Simulation summary

According to RPBE, an N dangling bond (backed by two Si) near the interface of Si3N4 on the polar faces of GaN (3.3 Å into the amorphous Si3N4 from interface 1, the Ga face, (0001), of GaN against Si3N4, total charge 0, reaction: N• + H2 → N-H + H) (remark: one path at one site in one model; not checked against measurements) has a forward energy barrier of 0.15 eV, a barrier height for the reverse reaction of 0.48 eV and an energy difference between final and initial states, E$_f$ − E$_i$ of -0.33 eV. At the r²SCAN+rVV10 level, normal Si-O bond near the interface of a-Hf$_{0.5}$Zr$_{0.5}$O$_2$ on a-SiO$_2$ (1.5 Å into the amorphous SiO2 from interface 1, total charge 0, reaction: Si-O + H2 → Si-H + H-O) (remark: one path at one site in one model; not checked against measurements) shows a forward energy barrier of 0.75 eV, a barrier height for the reverse reaction of 0.83 eV and an energy difference between final and initial states, E$_f$ − E$_i$ of -0.08 eV. According to DFT (r2SCAN), an oxygen vacancy (V_O) in the vicinity of the β-Ga$_2$O$_3$($\bar{2}$01)/amorphous SiO$_2$ interface (0.4 Å into the amorphous SiO2 from interface 1, total charge +2, reaction: H in the O vacancy + H on a nearby anion → the vacancy + H2) (remark: one path at one site in one model; an end point may not be fully relaxed; the climb out of an intermediate well exceeds this barrier; more than one step, with one saddle converged; the reactants have a lower arrangement; not checked against measurements) has a forward energy barrier of 0.54 eV. At the HSE06+D3(BJ) level, a near-interface O dangling bond bonded to three Hf for a-HfO$_2$ on 1L-MoS$_2$ (1.8 Å into the amorphous HfO2 from interface 1, total charge 0, reaction: O-H → bare O + H on a nearby anion) (remark: one path at one site in one model; not checked against measurements) shows a forward energy barrier of 0.68 eV, a barrier height for the reverse reaction of 1.10 eV and an energy difference between final and initial states, E$_f$ − E$_i$ of -0.42 eV. At the DFT (r2SCAN) level, oxygen vacancy near the HfO$_2$/Si(001) interface (1.0 Å into the amorphous HfO2 from interface 2, the lower (001) face of Si against HfO2, total charge +1, reaction: H in the O vacancy → the vacancy + H on a nearby anion) (remark: one path at one site in one model; not checked against measurements) shows a forward energy barrier of 1.49 eV, a barrier height for the reverse reaction of 0.64 eV and an energy difference between final and initial states, E$_f$ − E$_i$ of 0.85 eV. According to hybrid DFT (HSE06), an O vacancy near the interface of orthorhombic Hf$_{0.5}$Zr$_{0.5}$O$_2$(100) on amorphous Al$_2$O$_3$ (5.9 Å into the orthorhombic Hf0.5Zr0.5O2 from interface 1, total charge +1, reaction: H in the O vacancy → the vacancy + H on a nearby anion) (remark: one path at one site in one model; not checked against measurements) has a forward energy barrier of 2.84 eV, a barrier height for the reverse reaction of 0.06 eV and an energy difference between final and initial states, E$_f$ − E$_i$ of 2.77 eV. At the hybrid DFT (HSE06) level, a Ga dangling bond (backed by three N) near the interface of SiO2 on the polar faces of GaN (0.7 Å into the GaN from interface 1, the Ga face, (0001), of GaN against SiO2, total charge 0, reaction: Ga• + HCl → Ga-Cl + H) (remark: one path at one site in one model; the released atom ends up bonded, not free; an end point may not be fully relaxed; more than one step, with one saddle converged; the path dips below its start; not checked against measurements) shows a forward energy barrier of 0.81 eV. At the HISS level, a Si dangling bond with three Si back-bonds in the near-interface region of Si(001) covered by SiO$_2$, model 3 (0.8 Å into the Si from interface 2, total charge 0, reaction: Si• + HF → Si-F + H) (remark: one path at one site in one model; the released atom ends up bonded, not free; not checked against measurements) shows a forward energy barrier of 1.26 eV. According to DFT (r2SCAN), an O vacancy near the SiO$_2$/Al$_{0.25}$Ga$_{0.75}$N interface, polar faces of Al$_{0.25}$Ga$_{0.75}$N (1.4 Å into the amorphous SiO2 from interface 1, the metal face, (0001), of Al0.25Ga0.75N against SiO2, total charge +1, reaction: H in the O vacancy → the vacancy + H on a nearby anion) (remark: one path at one site in one model; not checked against measurements) has a forward energy barrier of 2.90 eV. At the HISS level, O vacancy near the amorphous HfO$_2$/amorphous SiO$_2$ interface (model 2) (1.0 Å into the amorphous HfO2 from interface 1, total charge 0, reaction: the O vacancy + H2 → 2 H on its cations) (remark: one path at one site in one model; the H2 is bound to the site; not checked against measurements) shows a forward energy barrier of 0.12 eV, a barrier height for the reverse reaction of 1.46 eV and an energy difference between final and initial states, E$_f$ − E$_i$ of -1.34 eV. According to DFT (r2SCAN), an O dangling bond (one Si neighbour) near the interface of SiO$_2$ on Si-matched strained Si$_{0.75}$Ge$_{0.25}$(110) (5.7 Å into the amorphous SiO2 from interface 1, total charge 0, reaction: O-H → bare O + H on a nearby anion) (remark: one path at one site in one model; not checked against measurements) has a forward energy barrier of 2.53 eV, a barrier height for the reverse reaction of 0.13 eV and an energy difference between final and initial states, E$_f$ − E$_i$ of 2.40 eV. According to HISS, a near-interface Si dangling bond with two Si and one Ge back-bonds at SiO$_2$ on Si-strained Si$_{0.5}$Ge$_{0.5}$(001) (0.8 Å into the Si0.5Ge0.5 from interface 2, total charge 0, reaction: Si• + HCl → Si-Cl + H) (remark: one path at one site in one model; a route with other bond changes is lower; the released atom ends up bonded, not free; not checked against measurements) has a forward energy barrier of 0.66 eV and a barrier height for the reverse reaction of 1.62 eV. At the HISS level, a Ge DB backed by three Ge atoms near the Ge(001)/HfO$_2$ interface (0.6 Å into the Ge from interface 1, the upper (001) face of Ge against HfO2, total charge 0, reaction: Ge-H → bare Ge + H in a nearby bond) (remark: one path at one site in one model; a route with other bond changes is lower; the bonds that change differ from those named; not checked against measurements) shows a forward energy barrier of 2.28 eV and a barrier height for the reverse reaction of 0.87 eV. At the r²SCAN+rVV10 level, an O vacancy near the Al$_2$O$_3$/In-terminated InAs(001) interface (0.4 Å into the amorphous Al2O3 from interface 1, the upper cation-terminated (001) face of InAs against Al2O3, total charge 0, reaction: the O vacancy + H2 → 2 H on its cations) (remark: one path at one site in one model; the H2 is bound to the site; an end point may not be fully relaxed; may include a change elsewhere in the stack; the path dips below its start; the reactants have a lower arrangement; not checked against measurements) shows a forward energy barrier of 0.03 eV and an energy difference between final and initial states, E$_f$ − E$_i$ of -0.87 eV. At the DFT (r2SCAN) level, an N vacancy near the interface of Si3N4 on the polar faces of Al0.25Ga0.75N (3.4 Å into the amorphous Si3N4 from interface 1, the metal face, (0001), of Al0.25Ga0.75N against Si3N4, total charge +1, reaction: the N vacancy + H2 → 2 H on its cations) (remark: one path at one site in one model; not checked against measurements) shows a forward energy barrier of 0.76 eV, a barrier height for the reverse reaction of 1.67 eV and an energy difference between final and initial states, E$_f$ − E$_i$ of -0.91 eV. According to hybrid DFT (HSE06), Si_2O≡Si dangling bond near the Si(001)/HfSiO$_4$ interface (0.6 Å into the Si from interface 2, the lower (001) face of Si against HfSiO4, total charge 0, reaction: Si-F + H2O → Si-OH + HF) (remark: one path at one site in one model; not checked against measurements) has a forward energy barrier of 1.94 eV, a barrier height for the reverse reaction of 1.05 eV and an energy difference between final and initial states, E$_f$ − E$_i$ of 0.89 eV.